We ran harmonic transition-state theory on rev-vdW-DF2 on Al(CH3)Br(ads) → Al(CH3)(ads) + Br(ads) on the Mo(111) surface (remark: this method missed its lab check on barriers) and found that its log10(kf/s⁻¹) at 200 °C is 11.0, its log10(kf/s⁻¹) at 300 °C is 11.2, its log10(kf/s⁻¹) at 400 °C is 11.4 and its log₁₀(k_−1/s⁻¹), reverse step, per site with θ = 1 for each reacting adsorbate, T = 300 °C is 7.6.

We ran RPBE//rev-vdW-DF2 on the reaction Ti(N(CH3)2)3Cp(g) + 3 SiH3Cl(g) → TiSi2(s) + SiHCl3(g) + 3 CH3NCH2(g) + 5/2 C2H4(g) + 3 H2(g) (remark: this method missed its lab check, putting depositions too far uphill) and found that its ΔE_elec of reaction is 2.53 eV, its free energy change of the reaction at 200 °C, 1 bar of each gas is -1.50 eV, its free energy change of the reaction at 300 °C, 1 bar of each gas is -2.28 eV and its free energy change of the reaction at 400 °C, 1 bar of each gas is -3.05 eV.

We ran vdW-DF2 on SF4 adsorbed on Ir(111), with a quarter layer of O in fcc hollows (2×2) (coverage 0.98 per nm², reacted: split into SOF2 (with O from the surface, on Ir) and 2 × F (on Ir), 2 S-F bonds opened) (remark: not checked against measurements; other products may be lower) and found that its ΔE_ads, reactive, from the gas phase (exothermic < 0) is -1.40 eV.

We ran scalar-relativistic r2SCAN on a single gas-phase pair of neutral Ti and Sb atoms (in the lowest electronic state located) and found that its energy of the next electron configuration found above the lowest at 0.5 Å separation is 0.33 eV, its energy of the next electron configuration found above the lowest at 0.6 Å separation is 0.63 eV, its energy of the next electron configuration found above the lowest at 0.9 Å separation is 0.19 eV, its energy of the next electron configuration found above the lowest at 1 Å separation is 0.95 eV, its energy of the next electron configuration found above the lowest at 1.1 Å separation is 0.42 eV and its energy of the next electron configuration found above the lowest at 1.2 Å separation is 0.67 eV.

We ran RPBE-D3//r2SCAN+rVV10 on InMe3 adsorbed on bare MgO(100) (coverage 0.71 per nm², intact) (remark: not checked against measurements) and found that its E_slab+ads − E_slab − E_ads,free is -1.31 eV.

We ran optB88-vdW//r2SCAN+rVV10 on the reaction Ru(dmbd)(CO)3 → C9H9O3Ru* + H* (by C-H scission; Ru(dmbd)(CO)3 = tricarbonyl(2,3-dimethylbutadiene)ruthenium) at a full inhibitor layer of acetic acid (bound by AcOH → C2H3O2* + ½ H2; 7.6 per nm²) on bare ruthenium(0001) (supercell area of 1.57 nm²) (remark: not checked against measurements; from a constrained structure, not a true saddle; the inhibitors move aside, over an unknown barrier) and found that its ETS relative to the separated reactants is 4.83 eV, its ΔE‡ (from the adsorbed state) is 5.40 eV and its shift of the transition-state energy by the inhibitor, inhibited less uninhibited surface, each at its best site is 7.70 eV.

When 12.5 cat.% Ce-doped tetragonal HfO2 (P42/nmc), dopants filling adjacent cation planes in turn normal to the polar-phase b axis (no applied stress or strain, modeled with a Hf28Ce4O64 cell) is calculated with r2SCAN+rVV10, the average Bader charge of Ce is 2.42 e, the average Bader charge of Hf is 2.74 e and the average Bader charge of O is -1.35 e.

We ran r2SCAN on an In atom (bonded to 5 O at 2.05 to 2.20 Å) in a-InGaZnO (In:Ga:Zn = 10:1:1) (pristine, quenched model 2) (remark: such values missed their lab check, which had only other elements; a learned potential made the glass; the sign means little, as η is near 1) and found that its quadrupole coupling constant C_Q of ¹¹⁵In is 214 MHz and its quadrupolar asymmetry parameter ηQ is 0.93.